Crystal & Space group & System & Functional & Remark & Result & experiment \\
\hline
La4Pb2O & I4/mmm, #139 & - & r2SCAN & - & ρ_calc 7.699 g/cc; average nearest-neighbor distance 2.893 Å; lattice parameter along the a axis 4.863 Å; lattice constant c 17.98 Å; average Pb-site bond length (9 nearest neighbors) 3.478 Å & - \\
C18H4F4N4Te4 & P-1 & - & HSE06+D3 & - & ρ_calc 2.919 g/cc; average nearest-neighbor distance 1.360 Å; lattice parameter along the a axis 4.354 Å; b 6.927 Å; lattice constant c 16.43 Å; average Te-site bond length (2 nearest neighbors) 2.094 Å & - \\
Sb5Ga3As8 & Pmm2, #25 & - & r2SCAN & - & ρ_calc 5.295 g/cc; average nearest-neighbor distance 2.564 Å; lattice parameter along the a axis 4.019 Å; b 8.219 Å; lattice constant c 13.45 Å; average Sb-site bond length (4 nearest neighbors) 2.802 Å & - \\
W2CoRh & P1, #1 & P1 order with 50% unlike pairs & r2SCAN & - & ρ_calc 15.95 g/cc; average nearest-neighbor distance 2.605 Å; lattice parameter along the a axis 5.123 Å; b 5.446 Å; lattice constant c 6.916 Å & - \\
Mn3FePt2 & P4/mmm, #123 & - & PBEsol & - & ρ_calc 13.02 g/cc; average nearest-neighbor distance 2.537 Å; lattice parameter along the a axis 2.802 Å; lattice constant c 9.923 Å; average Pt-site bond length (14 nearest neighbors) 2.812 Å & - \\
YBiC3N6 & Cm, #8 & - & r2SCAN & - & ρ_calc 4.730 g/cc; average nearest-neighbor distance 1.436 Å; lattice parameter along the a axis 14.60 Å; b 3.840 Å; lattice constant c 5.264 Å; lattice angle β of the conventional cell 96.11 degrees & - \\
Ag2MoTe4 & I-42m, #121 & - & rev-vdW-DF2 & doubtful & ρ_calc 6.370 g/cc & - \\
NbMoC2 & P-6, #174 & - & r2SCAN & - & ρ_calc 8.080 g/cc; average nearest-neighbor distance 2.211 Å; lattice parameter along the a axis 5.161 Å; lattice constant c 5.690 Å & - \\
ZrTaGaC & P-6m2, #187 & - & r2SCAN & - & ρ_calc 9.450 g/cc; average nearest-neighbor distance 2.393 Å; lattice parameter along the a axis 3.232 Å; lattice constant c 27.50 Å & - \\
TaTi2Cr4Mo & Pmmm, #47 & - & r2SCAN & - & ρ_calc 8.713 g/cc; average nearest-neighbor distance 2.548 Å; lattice parameter along the a axis 4.119 Å; b 4.412 Å; lattice constant c 6.090 Å; average Ti-site bond length (8 nearest neighbors) 2.621 Å & - \\
Zn2SnSiO6 & R3, #146 & - & r2SCAN & - & ρ_calc 6.306 g/cc; average nearest-neighbor distance 1.863 Å; lattice parameter along the a axis 5.069 Å; lattice constant c 13.26 Å; average Si-site bond length (6 nearest neighbors) 1.809 Å & - \\
ZnHgSSe & P3m1 & - & PBEsol & - & ρ_calc 6.549 g/cc; average nearest-neighbor distance 2.409 Å; lattice parameter along the a axis 4.064 Å; lattice constant c 6.684 Å; average Zn-site bond length (4 nearest neighbors) 2.432 Å & - \\
Zr3S2Se4 & P3m1, #156 & - & r2SCAN+D3(BJ) & - & ρ_calc 4.910 g/cc; average nearest-neighbor distance 2.633 Å; lattice parameter along the a axis 3.746 Å; lattice constant c 18.19 Å; average Zr-site bond length (6 nearest neighbors) 2.647 Å & - \\
In4MgS3 & P2/c, #13 & - & r2SCAN & - & ρ_calc 4.914 g/cc; average nearest-neighbor distance 2.747 Å; lattice parameter along the a axis 6.899 Å; b 9.061 Å; lattice constant c 6.706 Å; lattice angle β of the conventional cell 110.8 degrees & - \\
A15 V3Au & - & -2% uniaxial strain along [110] & r2SCAN & - & ρ_calc 10.28 g/cc; average nearest-neighbor distance 2.480 Å; d_min(V–first shell) 2.405 Å; d_max from V to its first coordination shell 3.005 Å; average transverse strain 0.716 % & - \\
NbMoMgC & P-3m1, #164 & - & r2SCAN & - & ρ_calc 6.149 g/cc; average nearest-neighbor distance 2.353 Å; lattice parameter along the a axis 3.105 Å; lattice constant c 14.57 Å; average Mg-site bond length (12 nearest neighbors) 3.079 Å & - \\
ZnAg2SiTe3S & P1 & - & PBEsol & - & ρ_calc 5.670 g/cc; average nearest-neighbor distance 2.417 Å; lattice parameter along the a axis 6.031 Å; b 6.137 Å; lattice constant c 7.070 Å; first-shell ⟨d⟩ at the Zn site 2.349 Å & - \\
Ni9AlSn2 & P4/mmm, #123 & - & r2SCAN & - & ρ_calc 9.116 g/cc; average nearest-neighbor distance 2.530 Å; lattice parameter along the a axis 3.658 Å; lattice constant c 10.79 Å; average Ni-site bond length (12 nearest neighbors) 2.573 Å & - \\
Cr2NiAu & P4/mmm, #123 & - & PBEsol & - & ρ_calc 11.67 g/cc; average nearest-neighbor distance 2.558 Å; lattice parameter along the a axis 3.618 Å; lattice constant c 3.910 Å; average Au-site bond length (12 nearest neighbors) 2.628 Å & - \\
ScSe4 & P4/mcc, #124 & - & r2SCAN & - & ρ_calc 4.943 g/cc; average nearest-neighbor distance 2.489 Å; lattice parameter along the a axis 5.799 Å; lattice constant c 7.209 Å; average Se-site bond length (7 nearest neighbors) 2.944 Å & - \\
In4Sn4BiSb3 & Cm & - & r2SCAN & - & ρ_calc 7.004 g/cc; average nearest-neighbor distance 3.032 Å & - \\
PuAl3 & Pm-3m, #221 & - & PBEsol & not the ground state & ρ_calc 7.150 g/cc; average nearest-neighbor distance 2.988 Å; lattice parameter along the a axis 4.226 Å; average Al-site bond length (12 nearest neighbors) 2.988 Å & density = 6.862 g/cm³ (cubic, form stable above 1483 K, X-ray density), a = 4.262 Å (Cu3Au type) \\
C10H8N2Se2 & P21/c & - & rVV10 & - & ρ_calc 2.141 g/cc; average nearest-neighbor distance 1.259 Å; lattice parameter along the a axis 8.910 Å; b 6.508 Å; lattice constant c 8.887 Å; lattice angle β of the conventional cell 109.0 degrees & - \\
Rh4AuMg3 & I41/amd, #141 & - & r2SCAN & - & ρ_calc 9.479 g/cc; average nearest-neighbor distance 2.662 Å; lattice parameter along the a axis 6.231 Å; lattice constant c 12.30 Å & - \\
Ag2ZnSnS3Te & Cm, #8 & Cm order with 67% unlike pairs & r2SCAN & - & ρ_calc 5.190 g/cc; average nearest-neighbor distance 2.456 Å; lattice parameter along the a axis 20.55 Å; b 7.870 Å; lattice constant c 7.415 Å; lattice angle β of the conventional cell 93.61 degrees & - \\
ScMn2 & Fd-3m & - & PBEsol & - & ρ_calc 6.405 g/cc; average nearest-neighbor distance 2.560 Å; lattice parameter along the a axis 6.848 Å; average Mn-site bond length (6 nearest neighbors) 2.421 Å & - \\
C6Br6 & P21/c, #14 & - & r2SCAN+D3(BJ) & - & ρ_calc 3.497 g/cc; average nearest-neighbor distance 1.640 Å; lattice parameter along the a axis 8.500 Å; b 5.311 Å; lattice constant c 12.23 Å; lattice angle β of the conventional cell 108.5 degrees & - \\
K5H4Cl & R-3m, #166 & - & r2SCAN & - & ρ_calc 1.594 g/cc; average nearest-neighbor distance 2.884 Å; lattice parameter along the a axis 4.103 Å; lattice constant c 50.36 Å; average Cl-site bond length (6 nearest neighbors) 3.074 Å & - \\
Ti3HfC4 & Cmmm, #65 & - & r2SCAN & - & ρ_calc 7.129 g/cc; average nearest-neighbor distance 2.190 Å; lattice parameter along the a axis 6.244 Å; b 8.830 Å; lattice constant c 3.128 Å; average Hf-site bond length (6 nearest neighbors) 2.246 Å & - \\
Mn3S2Te & P63mc & - & HSE06 & - & ρ_calc 3.807 g/cc; average nearest-neighbor distance 2.504 Å; lattice parameter along the a axis 4.195 Å; lattice constant c 20.41 Å; average Mn-site bond length (4 nearest neighbors) 2.571 Å & - \\
rutile HfO2 & - & - & r2SCAN & - & ρ_calc 9.398 g/cc; average nearest-neighbor distance 2.078 Å; lattice parameter along the a axis 4.816 Å; lattice constant c 3.206 Å; average Hf-site bond length (6 nearest neighbors) 2.080 Å & HfO2 (phase not stated): density = 10.2 g/cm³ \\
UMn2 & Cmcm, #63 & - & r2SCAN & - & ρ_calc 13.84 g/cc; average nearest-neighbor distance 2.388 Å; lattice parameter along the a axis 4.974 Å; b 7.559 Å; lattice constant c 8.882 Å; first-shell ⟨d⟩ at the Mn site 2.618 Å & UMn2 (C15, Fd-3m): density = 12.57 g/cm³ \\